InGaZnO₄ (amorphous, low density, 5.53 g/cm³), O atom (bonded to 3 In and 1 Zn; 3.58 Å from the defect) at an O vacancy (charge +2; the missing O was bonded to 2 In and 1 Zn; nearest metals Zn at 2.8 Å, In at 2.9 Å, Zn at 3.2 Å, In at 3.3 Å and Ga at 3.6 Å) by LAK on r²SCAN geometries (remark: such values missed their lab check; a learned potential made the glass; the sign means little, as η is near 1) => ¹⁷O QCC (C_Q) -1.56 MHz